- NaYCl4 (P-1): hybrid DFT (HSE06) theoretical Eg^dir 5.88 eV, theoretical SOC-corrected band gap 5.81 eV
- AlSiCN (Pca21): hybrid DFT (HSE06) theoretical Eg^dir 4.34 eV
- β-KSiH3 (Pnma): hybrid DFT (HSE06) theoretical Eg^dir 3.24 eV
- C7H2N2S2F3 (P-1): HSE06+D3 theoretical Eg^dir 1.92 eV, crystal density 1.90 g/cm³, decomposition energy (negative if stable) 365 meV per atom
- MgV2O5 (Cmcm): hybrid DFT (HSE06) theoretical Eg^dir 3.88 eV, crystal density 3.40 g/cm³, decomposition energy (negative if stable) -3 meV per atom
- BaCdPF (P4/nmm): hybrid DFT (HSE06) theoretical Eg^dir 1.86 eV
- Ag2MgSnSe4 (P-42m): hybrid DFT (HSE06) theoretical Eg^dir 0.92 eV, theoretical SOC-corrected band gap 0.84 eV
- LiFeAlH6 (P63): DFT (PBEsol) theoretical Eg^dir 1.38 eV